Calculations on a Si atom (bonded to 4 Si at 2.34 to 2.37 Å; 1.5 Å into the Si from the interface) in a stack of SiO2 on Si(111) with HSE06 ΔSCF (remark: atoms' shifts narrowly missed their lab check; one small model of the interface; the frozen core made Si's shifts 12% too large in test molecules) yield a core-level Si 2p binding-energy shift (relative to the mean line inside the Si) of -0.21 eV.